Crystal & Space group & Case & Method & Remark & Result \\
\hline
1T-platinum disulfide & P-3m1 & -3% biaxial strain in the (10-10) plane & optB88-vdW & - & E$_{strain}$ 12.62 meV atom⁻¹; direction-averaged in-plane stress σ$_{ip}$ (positive for tension) -3.667 GPa \\
pseudocubic Si3P4 & P-43m & +1.5% biaxial strain in the (110) plane & DFT (r2SCAN) & - & E$_{strain}$ 4.902 meV atom⁻¹; direction-averaged in-plane stress σ$_{ip}$ (positive for tension) 2.788 GPa \\
Al$_{2}$InP$_{3}$ & P3m1 & -0.5% biaxial strain in the (0001) plane & DFT (PBEsol) & - & E$_{strain}$ 0.610 meV atom⁻¹; direction-averaged in-plane stress σ$_{ip}$ (positive for tension) -0.851 GPa \\
InBi$_{3}$S$_{6}$ & R3m & +4.5% biaxial strain in the (0001) plane & rVV10 & - & E$_{strain}$ 29.50 meV atom⁻¹; direction-averaged in-plane stress σ$_{ip}$ (positive for tension) 3.889 GPa \\
In$_{2}$YCsI$_{4}$Br$_{2}$ & P1 & -1% uniaxial strain along [001] & PET-OMat-S (machine-learned potential) & - & E$_{strain}$ 0.115 meV atom⁻¹; uniaxial tensile stress (negative in compression) -0.069 GPa \\
ordered Mg$_{0.4}$Cd$_{0.6}$Se & I-4m2 & +0.5% biaxial strain in the (001) plane & DFT (PBEsol) & - & E$_{strain}$ 0.177 meV atom⁻¹; direction-averaged in-plane stress σ$_{ip}$ (positive for tension) 0.206 GPa \\
2H-tin disulfide & P-3m1 & -0.8% uniaxial strain along [11-20] & rev-vdW-DF2 & - & E$_{strain}$ 0.568 meV atom⁻¹; uniaxial tensile stress (negative in compression) -0.900 GPa \\
fergusonite lanthanum niobate & - & -1.6% uniaxial strain along [001] & DFT (r2SCAN) & - & E$_{strain}$ 1.115 meV atom⁻¹; uniaxial tensile stress (negative in compression) -1.714 GPa \\
palmierite-type strontium orthovanadate & - & +3% biaxial strain in the (10-10) plane, other dimensions held & DFT (PBEsol) & - & E$_{strain}$ 16.26 meV atom⁻¹; direction-averaged in-plane stress σ$_{ip}$ (positive for tension) 5.710 GPa \\
LaLi$_{2}$AgP$_{2}$ & P-3m1 & +3% uniaxial strain along [0001], other dimensions held & PET-MAD-S 1.6 (machine-learned potential) & - & E$_{strain}$ 5.904 meV atom⁻¹; uniaxial tensile stress (negative in compression) 3.377 GPa \\
silica (SiO$_{2}$) & P6$_{3}$22 & +1.12% shear strain between [11-20] and [1-100] & non-SCC DFTB (tight binding) & - & E$_{strain}$ 0.225 meV atom⁻¹; shear component of the stress tensor 0.469 GPa \\
yttrium indium oxide (YInO$_{3}$) & Pnma & -1.5% biaxial strain in the (001) plane & r2SCAN+D3(BJ)-ATM & - & E$_{strain}$ 5.223 meV atom⁻¹; direction-averaged in-plane stress σ$_{ip}$ (positive for tension) -4.412 GPa \\
palladium diselenide (PdSe$_{2}$) & P2$_{1}$/c & -2% biaxial strain in the (001) plane & r2SCAN+rVV10 & - & E$_{strain}$ 4.077 meV atom⁻¹; direction-averaged in-plane stress σ$_{ip}$ (positive for tension) -1.472 GPa \\
Sc$_{2}$Sr$_{3}$O$_{5}$S & P4/mmm & +1.5% biaxial strain in the (001) plane & DFT (r2SCAN) & - & E$_{strain}$ 5.363 meV atom⁻¹; direction-averaged in-plane stress σ$_{ip}$ (positive for tension) 3.471 GPa \\
stannite-type SnHgCu$_{2}$S$_{4}$ & - & +0.75% biaxial strain in the (001) plane & r2SCAN+SOC & - & E$_{strain}$ 0.532 meV atom⁻¹; direction-averaged in-plane stress σ$_{ip}$ (positive for tension) 0.531 GPa \\
Be$_{3}$HgS$_{3}$Se & R3m & +2% uniaxial strain along [11-20], other dimensions held & DFT (PBEsol) & - & E$_{strain}$ 2.648 meV atom⁻¹; uniaxial tensile stress (negative in compression) 2.413 GPa \\
Ge3Si11 & R3m & +0.8% uniaxial strain along [1-100] & DFT (PBEsol) & - & E$_{strain}$ 0.623 meV atom⁻¹; uniaxial tensile stress (negative in compression) 1.215 GPa \\
AlY$_{2}$N$_{3}$ & Immm & +0.8% biaxial strain in the (010) plane & DFT (r2SCAN) & - & E$_{strain}$ 1.984 meV atom⁻¹; direction-averaged in-plane stress σ$_{ip}$ (positive for tension) 2.969 GPa \\
Li3N & Pm-3m & +2% uniaxial strain along [001], other dimensions held & DFT (r2SCAN) & - & E$_{strain}$ 1.272 meV atom⁻¹; uniaxial tensile stress (negative in compression) 2.254 GPa \\
TiNb5W2Al4 & I4mm & +2.4% shear strain between [110] and [001] & MACE-MPA-0 (machine-learned potential) & doubtful: the cells may differ in a second way, such as a distortion that only some of them made, so their differences needn't come from the stated change & E$_{strain}$ -8.761 meV atom⁻¹ \\
ordered Sn$_{0.25}$Si$_{0.75}$ & P-6m2 & +1% uniaxial strain along [0001], other dimensions held & GFN1-xTB (tight binding) & - & E$_{strain}$ 1.138 meV atom⁻¹; uniaxial tensile stress (negative in compression) 1.425 GPa \\
TlY$_{2}$CsSe$_{4}$ & P-6m2 & -0.5% uniaxial strain along [0001] & MS-B86bl & - & E$_{strain}$ 0.159 meV atom⁻¹; uniaxial tensile stress (negative in compression) -0.285 GPa \\
GaMg$_{2}$PN$_{4}$ & Pmn2$_{1}$ & +1.6% biaxial strain in the (001) plane, other dimensions held & DFT (PBEsol) & - & E$_{strain}$ 6.765 meV atom⁻¹; direction-averaged in-plane stress σ$_{ip}$ (positive for tension) 5.922 GPa \\
HfGeO4 & I41/a & +2.4% biaxial strain in the (001) plane & DFT (r2SCAN) & - & E$_{strain}$ 17.82 meV atom⁻¹; direction-averaged in-plane stress σ$_{ip}$ (positive for tension) 11.14 GPa \\
rock-salt SrSe & Fm-3m & -1.2% biaxial strain in the (001) plane & AM05 & - & E$_{strain}$ 2.967 meV atom⁻¹; direction-averaged in-plane stress σ$_{ip}$ (positive for tension) -1.445 GPa \\
Li7TaO6 & R3 & -2.4% biaxial strain in the (0001) plane & DFT-LDA & - & E$_{strain}$ 6.462 meV atom⁻¹; direction-averaged in-plane stress σ$_{ip}$ (positive for tension) -5.007 GPa \\
SnCdAg$_{2}$STe$_{3}$ & Cm & -1% uniaxial strain along [010] & DFT (PBEsol) & - & E$_{strain}$ 0.400 meV atom⁻¹; uniaxial tensile stress (negative in compression) -0.422 GPa \\
monoclinic Sb₂SSeTe & P2₁/m, monoclinic & (010) plane strained biaxially by +3% & r2SCAN+D3(BJ) & - & E$_{strain}$ 4.845 meV atom⁻¹; direction-averaged in-plane stress σ$_{ip}$ (positive for tension) 0.737 GPa \\
ordered Ga$_{0.75}$Al$_{0.25}$As$_{0.5}$Sb$_{0.5}$ & R3m & +1% uniaxial strain along [1-100] & DFT (PBEsol) & - & E$_{strain}$ 0.532 meV atom⁻¹; uniaxial tensile stress (negative in compression) 0.727 GPa \\
Al$_{2}$CuAgO$_{4}$ & P-6m2 & -1% biaxial strain in the (0001) plane & PET-OMAD-S (machine-learned potential) & - & E$_{strain}$ 2.357 meV atom⁻¹; direction-averaged in-plane stress σ$_{ip}$ (positive for tension) -3.698 GPa \\
rhombohedral perovskite lanthanum aluminate & - & +1.6% uniaxial strain along [0001], other dimensions held & MS1 & - & E$_{strain}$ 3.141 meV atom⁻¹; uniaxial tensile stress (negative in compression) 6.132 GPa \\
CdSiPBi & I2$_{1}$2$_{1}$2$_{1}$ & +2.4% uniaxial strain along [010] & AM05 & - & E$_{strain}$ 2.239 meV atom⁻¹; uniaxial tensile stress (negative in compression) 1.169 GPa \\